{"compound": "CdZnTe2", "space_group": "P3m1", "system": "+0.75% biaxial strain in the (0001) plane", "method": "mBJ", "CBM effective mass [mₑ]": 0.16}
{"compound": "ordered AlP0.5As0.5", "space_group": "R3m, No. 160", "method": "PET-OMat-S+D3(BJ) (machine-learned potential)", "enthalpy of formation [eV/atom]": -0.5}
{"compound": "Ba2SnTiO6", "space_group": "Amm2", "system": "+0.5% uniaxial strain along [001]", "method": "DFT (PBEsol)", "energy relative to the unstrained structure [meV/atom]": 0.196, "longitudinal stress in uniaxial tension (+) or compression (−) [GPa]": 0.967}
{"compound": "Bi1 Cl2 Cu1 S1", "space_group": "Cmcm, No. 63", "method": "DFT-LDA", "remark": "doubtful: it includes the strain energy of another functional's geometry", "enthalpy of formation [eV/atom]": -0.8}